4H-SiC (P63mc), vacancy of C next to interstitial H, on the hexagonal site of C, net spin 1 μB at charge +2 and 0 μB at charge +1, in a metastable form at charge +1 / r²SCAN (remark: one charge is never the lowest (negative U); such values missed their lab check) / Franck–Condon shift dFC in charge state +2, from the geometry of charge state +1 0.64 eV / Huang–Rhys factor S for relaxation in charge state +2 from the geometry of charge state +1 15 / effective harmonic phonon energy of the q = +2 potential energy curve in the +2/+1 configuration coordinate diagram 38 meV / Franck–Condon shift dFC in charge state +1, from the geometry of charge state +2 0.59 eV / Huang–Rhys factor S for relaxation in charge state +1 from the geometry of charge state +2 13 / effective harmonic phonon energy of the q = +1 potential energy curve in the +2/+1 configuration coordinate diagram 41 meV
monoclinic HfO2 (P21/c), vacancy of Hf next to a vacancy of O, on the O site with 3 Hf neighbours at a mean 2.08 Å, net spin 1 μB at charge +1 and 0 μB at charge 0 / r²SCAN (remark: from an extrapolated curve; such values missed their lab check) / Franck–Condon shift dFC in charge state +1, from the geometry of charge state 0 1.23 eV / Huang–Rhys factor S for relaxation in charge state +1 from the geometry of charge state 0 52
α-Al2O3 (No. 167), Mo_i, net spin moment: 2 μB for charge +2, 1 μB for charge +1 / DD-r²SCAN (remark: such values missed their lab check) / Franck–Condon shift dFC in charge state +2, from the geometry of charge state +1 1.17 eV / Huang–Rhys factor S for relaxation in charge state +2 from the geometry of charge state +1 13 / effective harmonic phonon energy of the q = +2 potential energy curve in the +2/+1 configuration coordinate diagram 81 meV / Franck–Condon shift dFC in charge state +1, from the geometry of charge state +2 1.17 eV / Huang–Rhys factor S for relaxation in charge state +1 from the geometry of charge state +2 13 / effective harmonic phonon energy of the q = +1 potential energy curve in the +2/+1 configuration coordinate diagram 81 meV
diamond cubic Si (Fd-3m), Au on Si's site next to interstitial vanadium (V, which isn't a vacancy), net spin 1 μB at charge +1 and 2 μB at charge 0 / DD-r²SCAN (remark: may be a broken-symmetry spin state; such values missed their lab check) / Franck–Condon shift dFC in charge state +1, from the geometry of charge state 0 0.06 eV / Huang–Rhys factor S for relaxation in charge state +1 from the geometry of charge state 0 3.3 / effective harmonic phonon energy of the q = +1 potential energy curve in the +1/0 configuration coordinate diagram 19 meV / Franck–Condon shift dFC in charge state 0, from the geometry of charge state +1 0.05 eV / Huang–Rhys factor S for relaxation in charge state 0 from the geometry of charge state +1 2.7 / effective harmonic phonon energy of the q = 0 potential energy curve in the +1/0 configuration coordinate diagram 18 meV